Compound & System & Theory & Remark & Result \\
\hline
wz-AlN with Y on 8.33% of all cation sites, ordered into alternate cation layers along c & Al$_{44}$Y$_{4}$N$_{48}$ supercell, cell shape and volume relaxed to zero stress & DFT-PBEsol & - & piezoelectrically stiffened longitudinal sound velocity along the c axis 9.91 km/s \\
monoclinic HfO2(001) between TiN(111) electrodes & Hf atom (bonded to 4 O at 1.99 to 2.26 Å and 1 Ti at 3.10 Å; 2.5 Å into the monoclinic HfO2(001) from the electrode's outer plane) in a stack & r²SCAN ΔSCF & atoms' shifts narrowly missed their lab check; one small model of the interface; a final state screened by an electron from the metal, up to 1 eV under the poorly screened one; the oxide's binding energies are probably too high & Hf 4f binding-energy shift from gaseous HfF$_{4}$ (Fermi-level reference for the solid, vacuum-level reference for the gas) -9.37 eV \\
methylated amorphous SiO$_{2}$ with 2.8 Si-CH$_{3}$/nm² and 1.4 OH/nm² (model of SiOCH) & reaction O-H* + SiH4 → O-SiH3* + H2, supercell area 1.45 nm², p$_{gas}$ = 10 Pa & transition-state theory on ωB97M-V//r²SCAN+rVV10 & r2SCAN+rVV10 missed its lab check on sticking probabilities; one patch of a glass that a learned potential made; the slab may have a lower form & Arrhenius activation energy of the reaction from the adsorbed state at 250 °C 1.67 eV; log k (base 10, k in s⁻¹) for the surface reaction from the adsorbed state at 250 °C -4.7; base-10 logarithm of the reverse rate coefficient in s⁻¹ at 250 °C -13.9; log10 of the fraction of impinging molecules that react at 250 °C -16.5 \\
aqueous cleavage of the Ga-N bond of [Ga(OH)3-NH2]⁻ (a cluster model of GaN in an alkali) by H2O2 (keeping its O-O bond) & extra explicit waters: 3, etchant: 1 M, path: new group binds to the metal first & r²SCAN-D4/SMD//B3LYP-D4 & this method missed its lab check; the change with temperature is unreliable; the metal has fewer neighbors than in many solids, so may react far more easily than its film; the metal may hold too few waters; ωB97M-V's barriers on metals are below measured ones & log10 of the pseudo-first-order Eyring rate constant per bond in s⁻¹ at 80 °C and 1 mol/L etchant 8.4 \\
a-InZnO (In:Zn = 1:5) & Zn atom (bonded to 4 O; 2.66 Å from the defect) at interstitial H (charge +1; as a hydroxyl; nearest metals Zn at 2.4 Å, Zn at 2.5 Å, Zn at 2.5 Å, Zn at 2.6 Å and Zn at 2.7 Å) & DFT-r2SCAN & such values missed their lab check; a learned potential made the glass; includes a lasting rearrangement of the glass & C_Q(⁶⁷Zn) 28.0 MHz; quadrupolar asymmetry 0.35 \\
low-density amorphous InGaZnO$_{4}$ (4.75 g/cm³) & Zn atom (bonded to 4 O; 2.78 Å from the defect) at an O vacancy (charge 0; the missing O was bonded to 1 Ga and 2 Zn; nearest metals Ga at 1.5 Å, Zn at 1.7 Å, Zn at 2.8 Å, In at 3.1 Å and Ga at 3.6 Å) & LAK on r²SCAN geometries & such values missed their lab check; a learned potential made the glass & C_Q(⁶⁷Zn) 27.3 MHz \\
gas-phase electron–CFClBr collision process yielding the CClBr⁺ fragment ion, a neutral F atom and 2 free electrons & - & PBE0-D3(BJ)//ωB97X-D3(BJ) & not checked against measurements & 0 K thermochemical threshold energy 13.14 eV \\
the gas-phase dissociative electron attachment e⁻ + Co(CO)2(NO)(PH3) → Co(CO)2(PH3) + NO⁻ & - & B2GP-PLYP-D3(BJ)//ωB97X-D3(BJ) & not checked against measurements; spin-contaminated & 0 K thermochemical threshold energy 1.89 eV \\
TaSi$_{2}$ film grown by thermal ALD from successive Ta(CH$_{3}$)$_{3}$Cl$_{2}$, SiH$_{4}$ and H$_{2}$ exposures, in that order, on Si-terminated TaSi$_{2}$(10$\bar{1}$2) & doses: 10 Pa for 2 s then 100 Pa for 10 s then 100 Pa for 10 s, with 5 s purges & a mean-field microkinetic model on optB88-vdW//rev-vdW-DF2 (worse than guessing on published processes) & this model missed its lab check; the model has no sink for the precursor's carbon, so any that stays limits growth; no sign that the precursor is stable; saturation is unsure, as dense layers rebuild the surface & atomic layer deposition window, upper temperature (scanned 50–400 °C) 100 °C \\
transition state of the gas-phase ligand exchange Pt(CH3)2(cod) + Si2H6 → PtH(CH3)(cod) + CH3SiH2SiH3 & singlet path, step 2 of 2; cod: 1,5-cyclooctadiene & ωB97X-D3(BJ) & - & Pt–C separation for the bond that undergoes scission in the reaction 2.30 Å; Mayer bond order for the platinum–carbon bond that undergoes cleavage in the reaction 0.33; Si–H separation for the bond that undergoes scission in the reaction 3.53 Å; Mayer bond order for the silicon–hydrogen bond that undergoes cleavage in the reaction 0.00; d(Pt–H) for the bond formed by the reaction 1.57 Å; platinum-hydrogen bond order from Mayer analysis for the bond that the reaction forms 0.86 \\
elementary step CH$_{3}$I* + * → CH$_{3}$* + I* on Ru(0001) & - & rev-vdW-DF2 & not checked against measurements & ΔE$_{r}$ (each adsorbed species calculated separately) -1.96 eV \\
reaction Co(tmeda)Cl2(g) + H2(g) → Co(s) + tmeda(g) + 2 HCl(g) & tmeda: tetramethylethylenediamine & r²SCAN+rVV10//rev-vdW-DF2 & this method missed its lab check, putting depositions too far uphill & electronic energy of reaction 1.48 eV; ΔG$_{rxn}$ (200 °C, each gas at 1 bar) 0.70 eV; ΔG$_{rxn}$ (300 °C, each gas at 1 bar) 0.55 eV; ΔG$_{rxn}$ (400 °C, each gas at 1 bar) 0.41 eV \\